Simulation summary

ωB97M-V without VV10//ωB97X-D3(BJ) run on gaseous Co(EtCp)(OH), name: (ethylcyclopentadienyl)(hydroxo)cobalt finished: dipole moment = 1.99 D
ωB97X-D3(BJ) run on gaseous Al(CH3CH(CH3)O)(CH3S)(CH3) finished: dipole moment = 0.99 D